Simulation summary

Crystal, System, Functional, Remark, Gain of s electrons in the atom's sphere (relative to the same atom without the defect)
"amorphous mixed oxide of indium, gallium and zinc in the atomic proportions 2:3:1", "In atom (with a share of the trapped electrons; neighbours O at 2.14, 2.16, 2.17 and 2.28 Å; nearest metal In at 2.95 Å; 1.53 Å from the defect) at an O vacancy with one H 3.4 Å away (charge -1; as H on metal; the missing O was bonded to 2 In, 1 Ga and 1 Zn; the metals nearest to the vacant site are In at 1.5 Å, In at 1.8 Å, In at 2.6 Å, In at 2.8 Å and Ga at 3.4 Å)", r2SCAN, "a learned potential made the glass; metals trap two of the electrons, and in HSE06 such forms are almost never as stable as charge +1", 0.09
amorphous In2O3 (a-In2O3), "In atom (with a share of the trapped electrons; neighbours O at 2.08, 2.20, 2.23 and 2.27 Å; nearest metal In at 3.09 Å; 1.98 Å from the defect) at an O vacancy (charge 0; the missing O was bonded to 4 In; nearest metals In at 1.7 Å, In at 2.0 Å, In at 2.3 Å, In at 2.7 Å and In at 3.4 Å)", r2SCAN, a learned potential made the glass, 0.08